| Formula | Space group | Case | Functional | Remark | Result |
|---|---|---|---|---|---|
| NiPtY2C | No. 123 | Au-on-Ni substitution, 1 in 6 | LDA | - | density of states within about 0.4 eV of the Fermi level 0.499 states/eV per atom |
| ordered Hf0.5Ti0.5Si2 | No. 51 | - | HSE06 | - | density of states within about 0.4 eV of the Fermi level 0.212 states/eV per atom |
| PtRu5 | No. 189 | neutral Ru-on-Pt antisite, 36-atom cell | r2SCAN | - | density of states within about 0.4 eV of the Fermi level 0.870 states/eV per atom |
| Y2Mo2O7 | Fd-3m | Br substituting for O (next to 4 Y), 1 in 28 | r2SCAN | - | density of states within about 0.4 eV of the Fermi level 0.209 states/eV per atom; spin polarisation near the Fermi level 99.96 %; net spin moment of the cell 17 μB; largest spin moment on one atom 1.471 μB |
| Al3N2As | No. 119 | Se-on-As substitution, under -0.75% of biaxial strain in the (001) plane (on the ordered crystal's own axes), 11.1% Se | HSE06 | - | density of states within about 0.4 eV of the Fermi level 0.071 states/eV per atom |
| tetragonal yttrium disilicide | - | Lu-on-Y substitution, 1 in 10 | PBEsol | - | density of states within about 0.4 eV of the Fermi level 0.410 states/eV per atom |
| PdPtLa2P2 | No. 187 | As-on-P substitution (next to 3 Pd), 1 in 8 | PBEsol | - | density of states within about 0.4 eV of the Fermi level 0.398 states/eV per atom |
| Al4Nb2Y | No. 139 | neutral Nb-on-Al antisite, 28-atom cell | HSE06 | doubtful: the average over energy may be far from the value at the Fermi level itself, and can even change the other way | density of states within about 0.4 eV of the Fermi level 0.476 states/eV per atom |